First-principles data

The (100) surface plane of MnFe2Ni in I4/mmm (3.5 Å film) was studied in BEEF-vdW, where its magnetic moment equals 2.58 μB per atom.

Within HSE06, the (010) surface plane of LiNd2O3H in Immm (3.6 Å film) is found to have a magnetic moment of 0.86 μB per atom.

L12 MnPt3 in Pm-3m was studied in PBEsol, where its magnetic moment equals 1.05 μB per atom. Experiment gives it a saturation moment per atom of 1.03 μB (Cu3Au type, 77 K).

Within r2SCAN+rVV10, Ir8Rh2Co in C2/m is found to have a magnetic moment of 0.19 μB per atom.

Within r2SCAN, the (010) surface plane of FeIr4Rh3 in C2/m (4.0 Å film) (remark: doubtful) is found to have a magnetic moment of 0.25 μB per atom.

Within HSE06, the (101) surface plane of Fe4Al3 in I4/mmm (8.7 Å film) is found to have a magnetic moment of 1.56 μB per atom.

The (110) surface of MnCo4Ga5 in P4/mmm (4.0 Å film) was studied in PBEsol, where its magnetic moment equals 0.69 μB per atom.

Within PBEsol, Ni3AgCoCuSn2 in Pm is found to have a magnetic moment of 0.09 μB per atom.